Simulation summary

Calculations on CuRuHf2 in Fm-3m with optB88-vdW yield an electronic density of states near the Fermi level (within about 0.2 eV) of 0.759 states/eV per atom and a mean carrier speed at the Fermi energy of 3.757 10⁵ m/s.